DFT results

r²SCAN gives an O atom (bonded to 4 In; 2.88 Å from the defect) at interstitial H (charge +1; as a hydroxyl; nearest metals Zn at 2.4 Å, Zn at 2.5 Å, Zn at 2.5 Å, In at 2.6 Å and Zn at 2.6 Å) in amorphous ternary oxide containing indium and zinc in a mole ratio of 1 to 2 (remark: such values missed their lab check; a learned potential made the glass) a ¹⁷O QCC (C_Q) of 1.76 MHz and an EFG asymmetry parameter η of 0.12.
PBEsol on HSE06 geometries gives the Ir_Ti defect in tetragonal strontium titanium oxide (charge +1, spin 1, about C1 symmetry, nucleus: O with 1 Ti at 1.94 Å, 1 Ir at 1.98 Å and 2 Sr at 2.72 to 2.74 Å, 1.98 Å from the atom with the most spin) (remark: some of the distortion may be the host's own) an isotropic ¹⁷O hyperfine constant A_iso of -0.20 MHz, an electron–nuclear dipolar coupling constant T for ¹⁷O (A∥ = A_iso + 2T) of -3.52 MHz, a C_Q(¹⁷O) of -4.87 MHz and a net unpaired spin inside the atomic Voronoi polyhedron of 0.050 electrons.
r²SCAN gives the complex of two copper atoms replacing two ruthenium atoms in Ru (elemental ruthenium) (P6_3/mmc, No. 194) (supercell size: 96 sites) a distance between the two copper atoms in the most energetically favorable arrangement found of 2.63 Å.
HSE06 gives the Ag_Zr defect in ordered Hf0.5Zr0.5O2 (Cmmm, No. 65) a ZPL (e⁻ capture at q = -2) of 2.77 eV, a Franck–Condon relaxation energy on electron trapping by the -2 charge state of 0.94 eV, a mean energy of the phonons coupled to electron capture by a center of charge -2 of 74 meV, a Huang–Rhys factor (lower bound) for electron capture in the -2 charge state of 12.8, a classical electron capture barrier ΔE_b (initial charge -2) of 0.88 eV and a PL band maximum ħω_max for radiative capture of a CBM electron in charge state -2 of 1.83 eV.